* unsupported (101) nanosheet comprising 8 cationic layers of orthorhombic Pca21-HfO2, c as the polar axis, 3 surface oxygen exchanged one-for-one for NH on each side per 36 Å² cell: r2SCAN on r2SCAN+rVV10 geometries (remark: not checked against measurements; it may have no barrier to the lower form; sensitive to the arrangement of H; only metastable) E_vac at the face with positive polarisation charge referenced to E_vac at the face with negative polarisation charge -1.86 eV
* unsupported (111) nanosheet comprising 5 cationic layers of orthorhombic Pca21-Hf0.5Zr0.5O2, P along c, Hf and Zr ordered on alternate planes, adsorption of 1 × (F⁻ on the positive side, H⁺ on the negative side) per 45 Å²: r2SCAN+rVV10 (remark: not checked against measurements; sensitive to the arrangement of H) E_vac at the face with positive polarisation charge referenced to E_vac at the face with negative polarisation charge 1.19 eV, shift in bulk-based ionization potential from the bare-slab value (averaged over both surfaces) -0.29 eV
* unsupported (011) nanosheet comprising 8 cationic layers of orthorhombic Pca21-ZrO2, polar c axis, 2 O replaced with F (2 F per O) on each face of a 38 Å² surface cell: r2SCAN+rVV10 (remark: not checked against measurements; it may have no barrier to the lower form; only metastable) E_vac at the face with positive polarisation charge referenced to E_vac at the face with negative polarisation charge -1.45 eV